Computed values

We ran DFT-r2SCAN on KCdZn<sub>2</sub>B<sub>2</sub>O<sub>6</sub>F (P-31c, no. 163) and found that its square root of the c-axis mean-square displacement (MSD) of K at 298 K is 0.125 Å, its 298 K rms displacement ⟨u_⊥c²⟩^(1/2) of potassium atoms is 0.140 Å, its square root of the c-axis mean-square displacement (MSD) of Cd at 298 K is 0.093 Å, its 298 K rms displacement ⟨u_⊥c²⟩^(1/2) of cadmium atoms is 0.084 Å, its square root of the c-axis mean-square displacement (MSD) of Zn at 298 K is 0.100 Å and its 298 K rms displacement ⟨u_⊥c²⟩^(1/2) of zinc atoms is 0.084 Å. We ran DFT-r2SCAN on AlMnSi (Pnma, no. 62) and found that its root mean square displacement (RMSD) of Si along the crystallographic a axis at 298 K is 0.066 Å, its rms displacement of Si along the b axis at 298 K is 0.065 Å and its square root of the c-axis mean-square displacement (MSD) of Si at 298 K is 0.060 Å. When Bi<sub>2</sub>MgSrBa (Cmc2<sub>1</sub>, no. 36) is calculated with r²SCAN+rVV10, the root mean square displacement (RMSD) of Mg along the crystallographic a axis at 298 K is 0.109 Å, the rms displacement of Mg along the b axis at 298 K is 0.120 Å, the square root of the c-axis mean-square displacement (MSD) of Mg at 298 K is 0.138 Å, the root mean square displacement (RMSD) of Bi along the crystallographic a axis at 298 K is 0.097 Å, the rms displacement of Bi along the b axis at 298 K is 0.109 Å and the square root of the c-axis mean-square displacement (MSD) of Bi at 298 K is 0.133 Å. When LiMnO<sub>5</sub>As (P-1, no. 2) is calculated with r²SCAN+U, the root mean square displacement (RMSD) of As along the crystallographic a axis at 298 K is 0.060 Å, the rms displacement of As along the b axis at 298 K is 0.059 Å, the square root of the c-axis mean-square displacement (MSD) of As at 298 K is 0.062 Å, the root mean square displacement (RMSD) of O along the crystallographic a axis at 298 K is 0.077 Å, the rms displacement of O along the b axis at 298 K is 0.082 Å and the square root of the c-axis mean-square displacement (MSD) of O at 298 K is 0.082 Å. When SnMnCu<sub>2</sub>Te<sub>4</sub> (I-42m, no. 121) is calculated with r²SCAN+rVV10, the square root of the c-axis mean-square displacement (MSD) of Cu at 298 K is 0.145 Å, the 298 K rms displacement ⟨u_⊥c²⟩^(1/2) of copper atoms is 0.137 Å, the square root of the c-axis mean-square displacement (MSD) of Mn at 298 K is 0.129 Å, the 298 K rms displacement ⟨u_⊥c²⟩^(1/2) of manganese atoms is 0.129 Å, the square root of the c-axis mean-square displacement (MSD) of Sn at 298 K is 0.109 Å and the 298 K rms displacement ⟨u_⊥c²⟩^(1/2) of tin atoms is 0.116 Å. We ran DFT-r2SCAN on PtCuPS<sub>2</sub> (Cmc2<sub>1</sub>, no. 36) and found that its root mean square displacement (RMSD) of P along the crystallographic a axis at 298 K is 0.063 Å, its rms displacement of P along the b axis at 298 K is 0.065 Å, its square root of the c-axis mean-square displacement (MSD) of P at 298 K is 0.062 Å, its root mean square displacement (RMSD) of S along the crystallographic a axis at 298 K is 0.075 Å, its rms displacement of S along the b axis at 298 K is 0.069 Å and its square root of the c-axis mean-square displacement (MSD) of S at 298 K is 0.073 Å. We ran r²SCAN+U on GaFeNiO<sub>4</sub> (Imma, no. 74) and found that its root mean square displacement (RMSD) of Ga along the crystallographic a axis at 298 K is 0.066 Å, its rms displacement of Ga along the b axis at 298 K is 0.058 Å, its square root of the c-axis mean-square displacement (MSD) of Ga at 298 K is 0.061 Å, its root mean square displacement (RMSD) of O along the crystallographic a axis at 298 K is 0.070 Å, its rms displacement of O along the b axis at 298 K is 0.068 Å and its square root of the c-axis mean-square displacement (MSD) of O at 298 K is 0.068 Å. When SnPtHo (P-62m, no. 189) is calculated with DFT-r2SCAN, the square root of the c-axis mean-square displacement (MSD) of Ho at 298 K is 0.078 Å, the 298 K rms displacement ⟨u_⊥c²⟩^(1/2) of holmium atoms is 0.079 Å, the square root of the c-axis mean-square displacement (MSD) of Pt at 298 K is 0.090 Å, the 298 K rms displacement ⟨u_⊥c²⟩^(1/2) of platinum atoms is 0.075 Å, the square root of the c-axis mean-square displacement (MSD) of Sn at 298 K is 0.074 Å and the 298 K rms displacement ⟨u_⊥c²⟩^(1/2) of tin atoms is 0.072 Å.